crystal & symmetry & method & remark & bulk modulus [GPa] \\
\hline
orthorhombic NiAg5 & Cmmm, orthorhombic & GGA-PBEsol & - & 132 \\
monoclinic Ta4AlGa3B4 & Cm, monoclinic & MACE-MPA-0 (machine-learned potential) & - & 201 \\
tetragonal Cs2MoCl5 & P4/mmm, tetragonal & HISS & not the ground state & 12 \\
monoclinic Cu2CdSiSe2Te2 & C2, monoclinic & SevenNet-0+D3(BJ) (machine-learned potential) & - & 57 \\